Computed values

## Ge2MnTe4 (R-3m, No. 166), +1% biaxial strain parallel to (0001)
rev-vdW-DF2 results
magnetization M: 0.45 μB per atom